Simulation summary

tetragonal NiFe₂Ti₃ [P4/mmm, no. 123] was studied in vdW-DF2, where its theoretical band gap equals 0.00 eV.
Within WC, rhombohedral YBaB₂O₆ [R-3, no. 148] is found to have a theoretical band gap of 0.00 eV.
cubic MgBa₃Te₄ [Pm-3m, no. 221] was studied in HSE06, where its theoretical band gap equals 0.37 eV.
orthorhombic Sr₄SbCl₅ [Immm, no. 71] was studied in r2SCAN, where its theoretical band gap equals 1.66 eV.
monoclinic Tl₂HSeBr [P2₁/m, no. 11] was studied in HSE06, where its theoretical band gap equals 2.25 eV.
Within HSE06, orthorhombic Bi₂La₃Se [Immm, no. 71] (at the lattice parameters of La₃Bi₂Te) is found to have a theoretical band gap of 0.00 eV.
Within LAK, orthorhombic Co₂TaB₄ [Immm, no. 71] is found to have a theoretical band gap of 0.00 eV.
Within GW (G₀W₀@r2SCAN), monoclinic ordered In₀.₅Al₀.₂₅Ga₀.₂₅As₀.₅Sb₀.₅ [Pm, no. 6] ((001) biaxial strain, ε = -1.5%) is found to have a theoretical band gap of 0.56 eV.
Within PBE0-1/3, triclinic AsPO₂F₆ [P-1, no. 2] (under an applied pressure of 8 GPa) is found to have a theoretical band gap of 9.22 eV.
cubic SnAg₇ [Fm-3m, no. 225] was studied in HSE12s, where its theoretical band gap equals 0.00 eV.
Sn2Ge3S2Se3 [R3m] (-1.5% uniaxial strain along [0001]) was studied in HSEsol, where its theoretical band gap equals 0.35 eV.
K2AgRhF6 [Fm-3m] was studied in DD-r2SCANH (remark: doubtful: the step to a band edge, which was taken from another method's bands, may not hold here), where its theoretical band gap equals 5.48 eV.